DFT results

crystal & symmetry & functional & Ni-site bond length averaged over the 7 nearest neighbours [Å] \\
\hline
Co$_3$Ni$_5$B$_8$ & Cm & r2SCAN & 2.131 \\